Calculated properties

In5S2Cl (No. 140) / r2SCAN+rVV10 / magnetic moment 0.00 μB per atom
sodium technetium oxide NaTcO3 (No. 221) / PBEsol / magnetic moment 0.00 μB per atom